DFT results

BaZnGe (11-20) surface [P63/mmc], 4.4 Å thick film | GGA-PBEsol | valence band maximum below the vacuum level: 2.82 eV
SrGeF6 (strontium hexafluorogermanate) [R-3m], (11-20) surface plane, 3.6 Å thick film | BEEF-vdW | valence band maximum below the vacuum level: 9.38 eV
Sn3Ge4 [C2/m], (001) surface, 12.8 Å film, hydrogen-capped | HSE | valence band maximum below the vacuum level: 4.68 eV
FrRhF6 (11-20) surface [R-3], 12.0 Å thick film | HSE (remark: doubtful: the cell isn't fully relaxed) | valence band maximum below the vacuum level: 9.00 eV
LuCuZnAs2 (11-20) surface [P3m1], 4.0 Å thick film | GGA-PBEsol | valence band maximum below the vacuum level: 4.59 eV
MgCu2SiSe3Te (010) surface [Cm], 8.2 Å thick film | HSE | valence band maximum below the vacuum level: 6.15 eV
CuZn2P2O8 (001) surface [P-1], 6.1 Å thick film | r²SCAN | valence band maximum below the vacuum level: 7.73 eV
ordered GeSe0.75Te0.25 [P21/m], sheet, 2L | rev-vdW-DF2 | valence band maximum below the vacuum level: 4.68 eV